DFT results

CdZnGe2P3As [#1]; DFT-PBEsol; mean electron mass 0.07 m_e
BiTlMgCl6 [#149], (11-20) biaxial strain, ε = +2.4%; DFT (r2SCAN); lowest optical phonon at the zone centre (negative if imaginary) 31.46 cm⁻¹; mean electronic relative permittivity 3.208; long-wavelength refractive index (mean over directions) 1.791
Rh3P3I5Cl [#157]; MACE-MPA-0+D3(BJ) (machine-learned potential); shear modulus (Hill average) 17.08 GPa; Young's modulus (Hill average) 44.83 GPa; highest zone-centre vibration of the computed cell 335.1 cm⁻¹; energy of mixing from RhPCl2 and RhPI2 in the P3m1 structure 18.55 meV/atom; Poisson's ratio (Hill average) 0.313
Au2Al [P21/m]; DFT-PBEsol; density 13.87 g/cm³; mean distance to the nearest neighbour 2.569 Å; lattice constant a 4.341 Å; lattice constant b 3.625 Å; lattice constant c 6.715 Å; β of the conventional cell 107.5 °
Al2Ga2N3As [#156], external pressure of 5 GPa; WC; computed band gap 0.0 eV
ScZr2MgN [P4/mmm], +2.4% biaxial strain in the (001) plane, other dimensions held; DFT (r2SCAN); density of states within about 0.2 eV of the Fermi level 0.481 states/eV per atom; energy relative to the unstrained cell 19.80 meV/atom; mean in-plane stress, positive in tension 6.737 GPa
SrRa4O5 [#87]; AM05; volume 22 Å³/atom
Al2TiMg5 [#21]; DFT (r2SCAN); volume 20 Å³/atom
corundum-type V2O3 [#167], under uniaxial strain of +2.4% in the [0001] direction; DFT-PBEsol (remark: doubtful); energy relative to the unstrained cell 4.723 meV/atom; uniaxial stress, positive in tension 6.836 GPa
VTa2SiC4 [#156]; OFR2; volume 13 Å³/atom
SrLa [P4/nmm]; revTPSS; energy of formation 0.1 eV/atom
Y2AgO2 [I4/mmm]; DFT (LDA); lowest optical phonon at the zone centre (negative if imaginary) 80.66 cm⁻¹
CuAl [Amm2]; MGGAC; computed band gap 0.0 eV; vs lab value: CuAl (body-centered orthorhombic): band gap = 0 eV (metallic, no gap)
Al2AuTi3 [#123]; HSE12; density of states within about 0.2 eV of the Fermi level 0.559 states/eV per atom
MgZrZn [P4/nmm], +2.4% biaxial strain in the (001) plane; PET-MAD-S 1.6 (machine-learned potential); volume 20 Å³/atom
Mg2SrN2 [#164], (0001) biaxial strain, ε = -1%; r2SCAN0; computed smallest direct gap 4.126 eV; energy relative to the unstrained cell 2.334 meV/atom; mean in-plane stress, positive in tension -2.534 GPa
AlRhCuNb [#99]; LAK (remark: doubtful: it includes the strain energy of another functional's geometry); energy of formation -0.4 eV/atom
LuAlSi2 [P-3m1]; DFT (r2SCAN) (remark: doubtful); density of states within about 0.2 eV of the Fermi level 0.244 states/eV per atom
ZrTi2AgIn2 [I4/mmm]; DFT-PBEsol (remark: without LO-TO splitting); top optical phonon 249 cm-1
Sr2AuAs [R-3m]; DFT-PBEsol; computed smallest direct gap 0.436 eV
Co2ZrLaSi2 [#164], (0001) biaxial strain, ε = -3%; HSE12s+SOC; density of states within about 0.2 eV of the Fermi level 0.443 states/eV per atom; energy relative to the unstrained cell 23.70 meV/atom; mean in-plane stress, positive in tension -7.090 GPa
Cu2Lu2Sr2Se3S3 [#8]; PET-OMAD-S (machine-learned potential); transverse speed of sound in a polycrystal 2.251 km/s; elastic Debye temperature 266.8 K
KRb2CsH4 [#65]; DFT-PBEsol; static permittivity 9
AlCuNiZr [#216]; DFT-PBEsol; elastic constant C44 62.78 GPa; Drude plasma energy (mean over directions) 3.493 eV; resistivity times mean free path, ρλ (mean over directions) 16.82 10⁻¹⁶ Ω m²; Poisson's ratio (Hill average) 0.350; longitudinal speed of sound in a polycrystal 5.655 km/s; transverse speed of sound in a polycrystal 2.718 km/s